{"compound": "Ga2Hf", "space_group": "Cmmm, orthorhombic", "system": "(010) surface plane, 12.7 Å slab", "method": "DFT-PBEsol", "surface formation energy [J m⁻²]": 1.52}
{"compound": "Sc2RhZn", "space_group": "Fm-3m", "system": "(110) surface, 11.5 Å film", "method": "rMS-RPBEl", "remark": "doubtful: it includes the strain energy of another functional's geometry", "surface formation energy [J m⁻²]": 1.33}
{"compound": "ordered Mg0.5Cd0.25Zn0.25Se", "space_group": "Cm, monoclinic", "system": "(010) surface plane, 8.3 Å slab", "method": "DFT-PBEsol", "surface formation energy [J m⁻²]": 0.37}
{"compound": "CuPSe", "space_group": "Pnma", "system": "(001) surface, 10.7 Å film", "method": "rev-vdW-DF2", "remark": "doubtful: it includes the strain energy of another functional's geometry", "surface formation energy [J m⁻²]": 1.13}
{"compound": "ZrYAs", "space_group": "P4/nmm, tetragonal", "system": "(100) surface plane, 6.1 Å slab", "method": "vdW-DF-cx", "remark": "doubtful: it includes the strain energy of another functional's geometry", "surface formation energy [J m⁻²]": 1.70}
{"compound": "Ni4PdPt2", "space_group": "R3m, rhombohedral", "system": "(11-20) surface plane, 6.6 Å slab", "method": "DFT-PBEsol", "surface formation energy [J m⁻²]": 2.23}
{"compound": "CuMnBiSe3", "space_group": "P21/m", "system": "(010) surface, 3.9 Å film", "method": "DFT-PBEsol", "remark": "not the ground state", "surface formation energy [J m⁻²]": 0.27}
{"compound": "ZnCu2Zr", "space_group": "Fm-3m, cubic", "system": "(110) surface plane, 10.8 Å slab", "method": "DFT (LDA)", "remark": "doubtful: it includes the strain energy of another functional's geometry", "surface formation energy [J m⁻²]": 2.01}
{"compound": "PtCaAs", "space_group": "P-6m2, hexagonal", "system": "(11-20) surface plane, 8.4 Å slab", "method": "DFT-HSE06", "remark": "doubtful: it includes the strain energy of another functional's geometry", "surface formation energy [J m⁻²]": 0.97}
{"compound": "AuV8", "space_group": "I4/mmm, tetragonal", "system": "(101) surface plane, 8.7 Å slab", "method": "DFT-r2SCAN", "surface formation energy [J m⁻²]": 2.70}
{"compound": "Rh2NbCa", "space_group": "P4/mmm, tetragonal", "system": "(110) surface plane, 8.9 Å slab", "method": "r2SCAN+D3(BJ)", "surface formation energy [J m⁻²]": 1.70}
{"compound": "Zn2Ni5As", "space_group": "I4/mmm, tetragonal", "system": "(100) surface plane, 3.6 Å slab", "method": "DFT-PBEsol", "surface formation energy [J m⁻²]": 1.87}
{"compound": "Pd4Ge", "space_group": "Cmmm", "system": "(100) surface, 4.0 Å film", "method": "PET-MAD-S 1.6 (machine-learned potential)", "surface formation energy [J m⁻²]": 1.38}
{"compound": "Al2Cu2Ag3", "space_group": "R3m, rhombohedral", "system": "(11-20) surface plane, 7.0 Å slab", "method": "PET-MAD-S 1.6 (machine-learned potential)", "surface formation energy [J m⁻²]": 1.15}
{"compound": "Cd5S3Se2", "space_group": "Immm", "system": "(100) surface, 5.8 Å film", "method": "PET-MAD-S 1.6 (machine-learned potential)", "surface formation energy [J m⁻²]": 0.82}
{"compound": "ordered In0.6Ga0.4As0.2Sb0.8", "space_group": "Imm2, orthorhombic", "system": "(100) surface plane, 4.4 Å slab", "method": "r2SCAN+D4", "surface formation energy [J m⁻²]": 0.50}